DFT results

* HfTiGe in P31m: HSE06 near-Fermi-level density of states (DOS, window half-width ≈ 0.4 eV) 0.414 states/eV per atom
* trigonal Ni7Pt4Ir in P-3m1, #164, Pd atom occupying a Ni lattice site (Pd(Ni)) (site 1 of 4), 14.3% Pd: HSE06 near-Fermi-level density of states (DOS, window half-width ≈ 0.4 eV) 0.384 states/eV per atom, spin polarisation in the vicinity of the Fermi level -13.66 %, net magnetic moment of the simulation cell (spin only) 7.702 Bohr magnetons, largest atomic spin magnetic moment 1.225 Bohr magnetons
* tetragonal CuZrGeAs in P4/nmm, #129, Zn atom occupying a Cu lattice site (Zn(Cu)), 1 in 8: HSE06 near-Fermi-level density of states (DOS, window half-width ≈ 0.4 eV) 0.185 states/eV per atom
* Rh3CoRu3Ti in Pmm2: MS0 near-Fermi-level density of states (DOS, window half-width ≈ 0.4 eV) 0.982 states/eV per atom, spin polarisation in the vicinity of the Fermi level 5.54 %, largest atomic spin magnetic moment 1.732 Bohr magnetons
* Ta4Nb4HfTiC10 in P2/m: LDA near-Fermi-level density of states (DOS, window half-width ≈ 0.4 eV) 0.311 states/eV per atom
* tetragonal ordered Hf0.5Ti0.5Rh3 in P4/mmm, #123, neutral Ti-on-Hf antisite defect (Ti(Hf)), 32-atom cell: PBEsol near-Fermi-level density of states (DOS, window half-width ≈ 0.4 eV) 0.914 states/eV per atom
* triclinic Bi2Ba5P in P-1, #2, C atom occupying a P lattice site (C(P)), 1 in 4: HSEsol near-Fermi-level density of states (DOS, window half-width ≈ 0.4 eV) 0.442 states/eV per atom
* hexagonal Co3U2Si in P63/mmc, #194: r²SCAN near-Fermi-level density of states (DOS, window half-width ≈ 0.4 eV) 0.933 states/eV per atom, spin polarisation in the vicinity of the Fermi level 22.87 %, largest atomic spin magnetic moment 1.128 Bohr magnetons
* RhPd2 in I4/mmm, Hf substituting for Rh, 1 in 9: r²SCAN near-Fermi-level density of states (DOS, window half-width ≈ 0.4 eV) 1.014 states/eV per atom, spin polarisation in the vicinity of the Fermi level -26.04 %, net magnetic moment of the simulation cell (spin only) 14.95 Bohr magnetons, largest atomic spin magnetic moment 1.227 Bohr magnetons
* tetragonal Co4Ru2WTa in P4mm, #99: rMS-RPBEl near-Fermi-level density of states (DOS, window half-width ≈ 0.4 eV) 0.728 states/eV per atom
* HfTiTe4 in P2/m: HSE06+D3(BJ) near-Fermi-level density of states (DOS, window half-width ≈ 0.4 eV) 0.247 states/eV per atom
* hexagonal ZnSc3O in P63/m, #176, neutral N interstitial (N(i)), 30-atom cell: PBEsol near-Fermi-level density of states (DOS, window half-width ≈ 0.4 eV) 0.745 states/eV per atom
* Mg2LaCo9 in R-3m, Fe substituting for Co (6-fold site), 11.1% Fe: HSE06 near-Fermi-level density of states (DOS, window half-width ≈ 0.4 eV) 0.457 states/eV per atom, spin polarisation in the vicinity of the Fermi level -39.97 %, net magnetic moment of the simulation cell (spin only) 16.61 Bohr magnetons, largest atomic spin magnetic moment 3.164 Bohr magnetons
* L12 Ru3Nb, vanadium atom occupying a Nb lattice site, 1 in 8: PBEsol near-Fermi-level density of states (DOS, window half-width ≈ 0.4 eV) 1.078 states/eV per atom
* orthorhombic MoNb6HfN8 in Pmm2, #25: r2SCAN+SOC near-Fermi-level density of states (DOS, window half-width ≈ 0.4 eV) 0.239 states/eV per atom
* orthorhombic Pt3PdGe2 in Pmc21, #26, neutral vacancy on the Pt sublattice (V(Pt)) (site 3 of 3), 24-atom cell: HSEsol near-Fermi-level density of states (DOS, window half-width ≈ 0.4 eV) 0.160 states/eV per atom
* orthorhombic Co3Fe3Mn in Fmm2, #42, Cr atom occupying a Mn lattice site (Cr(Mn)), 14.3% Cr: r²SCAN (remark: doubtful) near-Fermi-level density of states (DOS, window half-width ≈ 0.4 eV) 0.553 states/eV per atom, spin polarisation in the vicinity of the Fermi level -42.56 %, net magnetic moment of the simulation cell (spin only) 113.7 Bohr magnetons, largest atomic spin magnetic moment 3.289 Bohr magnetons
* U2CrN3 in Immm, S substituting for N (next to 2 Cr), 6.67% S: r²SCAN (remark: doubtful: the cells may be in different spin or electronic states, so their differences needn't come from the stated change) near-Fermi-level density of states (DOS, window half-width ≈ 0.4 eV) 0.814 states/eV per atom, spin polarisation in the vicinity of the Fermi level 49.63 %, net magnetic moment of the simulation cell (spin only) 19.48 Bohr magnetons, largest atomic spin magnetic moment 2.142 Bohr magnetons
* tetragonal ZnSrBa2 in P4/mmm, #123, neutral Sr-on-Ba antisite defect (Sr(Ba)), 32-atom cell: r2SCAN+SOC near-Fermi-level density of states (DOS, window half-width ≈ 0.4 eV) 1.039 states/eV per atom
* hexagonal SnCu3 in P63/mmc, #194, In atom occupying a Cu lattice site (In(Cu)), 1 in 18: PBEsol near-Fermi-level density of states (DOS, window half-width ≈ 0.4 eV) 0.244 states/eV per atom
* orthorhombic Ga3Pt4YLa2 in C222, #21, neutral Ga-on-Pt antisite defect (Ga(Pt)) (site 3 of 3), 30-atom cell: rev-vdW-DF2 near-Fermi-level density of states (DOS, window half-width ≈ 0.4 eV) 0.623 states/eV per atom
* monoclinic Al3Ag2La2 in C2/m, #12, Ni atom occupying an Al lattice site (Ni(Al)) (5-fold site), 1 in 12: LDA near-Fermi-level density of states (DOS, window half-width ≈ 0.4 eV) 0.633 states/eV per atom
* monoclinic WCrN2 in Cm, #8, Ti atom occupying a W lattice site (Ti(W)), 1 in 8: HSE06 near-Fermi-level density of states (DOS, window half-width ≈ 0.4 eV) 0.179 states/eV per atom, spin polarisation in the vicinity of the Fermi level 4.39 %, net magnetic moment of the simulation cell (spin only) 1.637 Bohr magnetons, largest atomic spin magnetic moment 2.974 Bohr magnetons
* monoclinic MoTa6C7 in C2/m, #12, neutral vacancy on the Ta sublattice (V(Ta)) (site 1 of 3), 42-atom cell: HSE06 near-Fermi-level density of states (DOS, window half-width ≈ 0.4 eV) 0.230 states/eV per atom